compound & space group & theory & bulk modulus [GPa] \\
\hline
V$_{7}$SiO$_{20}$ & P$\bar{1}$, #2 & r2SCAN+U & 30 \\